| Crystal | Space group | Theory | V/N [A^3/atom] |
|---|---|---|---|
| CaTi2In3Ga | Fmm2 | SCAN+rVV10 | 20.6 |